Simulation summary

An O atom (of a hydroxyl; neighbours In at 2.18 Å (which has 4 O), In at 2.32 Å (6 O), In at 2.32 Å (6 O); H at 0.979 Å; 0.98 Å from the defect) at interstitial H (charge -1; as a hydroxyl; nearest metals In at 2.4 Å, In at 2.7 Å, In at 2.8 Å, In at 2.8 Å and Zn at 3.2 Å) in amorphous In-Zn mixed oxide with a molar In-to-Zn ratio of 5:1 was studied in HSE06 ΔSCF on r2SCAN geometries (remark: a learned potential made the glass; it may ionize in a larger cell; metals trap two of the electrons, and in HSE06 such forms are almost never as stable as charge +1; includes a lasting rearrangement of the glass; without the cell's charged background, about 0.2 eV higher per unit of positive charge), where its core-level O 1s binding-energy shift (relative to its element's mean in the defect-free film) equals 2.04 eV. Within rev-vdW-DF2, the reaction Al(CH3)3* → Al(CH3)2* + CH3* on Al-terminated RuAl(100) precovered with 1.9 PF3 per nm² (1.07 nm² cell) (remark: this method missed its lab check on clean surfaces' barriers; an adsorbed state may be short-lived) is found to have an activation barrier from the adsorbed reactant of 0.75 eV. An O atom (bonded to 1 In, 2 Ga and 1 Zn; 2.76 Å from the defect) at an O vacancy holding one H (charge -1; as H on metal; the missing O was bonded to 2 In and 1 Ga; nearest metals In at 2.0 Å, In at 2.1 Å, Ga at 2.1 Å, Zn at 2.7 Å and Zn at 3.2 Å) in amorphous indium gallium zinc oxide with an atomic ratio of In:Ga:Zn = 2:1:1 was studied in HSE06 on r2SCAN geometries (remark: such values missed their lab check; a learned potential made the glass; it may ionize in a larger cell; metals trap two of the electrons, and in HSE06 such forms are almost never as stable as charge +1), where its quadrupole coupling C_Q of ¹⁷O equals -2.74 MHz. the dissociation of adsorbed WO2Cl2 into adsorbed WO2Cl and Cl on O-covered, Si-terminated tetragonal WSi2(112) (12.1 O nm⁻²) (1.24 nm² surface supercell) was studied in harmonic transition-state theory on RPBE//rev-vdW-DF2 (remark: the saddle has no imaginary mode on a rigid slab; the surface itself rearranges; the layer rearranges into a higher form than its reference, and a lower one may exist; may include a further rebuilding of the surface; may be too fast, as any rise to the separated fragments isn't counted), where its log10 of the reaction probability per collision from the gas (300 °C, if the layer doesn't block it) equals -26.7.